First-principles data

* clean Cu(111) vs. amorphous SiO₂ with 4.1 OH/nm², initial uptake of tetraisopropoxohafnium after the inhibitor bis(dimethylamino)dimethylsilane (100 Pa; a full layer wherever it stays), under 10 Pa of precursor: transition-state theory on r²SCAN+rVV10 (no better than guessing on published processes) (remark: this method missed its lab check on sticking probabilities; first steps on ideal surfaces, not a film's selectivity; one patch of a glass that a learned potential made; the slab has a lower form; this approach missed its lab check on selectivity; uptake on Cu(111) may be too high; uptake on SiO2 may be too high) log10(R_Cu(111)/R_SiO₂) for uptake at 150 °C 6.7, log10(R_Cu(111)/R_SiO₂) for uptake at 250 °C 7.1, log10(R_Cu(111)/R_SiO₂) for uptake at 350 °C 7.3